Simulation summary

crystal, system, functional, remark, d_min(Si_ads-N_surf) [Å]
"SiF₂(ads) on bare cubic-phase TaN(100), distorted", "coverage 0.65 per nm², intact", rev-vdW-DF2, "the thin slab distorts; the surface is metastable, as it has a lower form; a bond of the surface opens", 1.67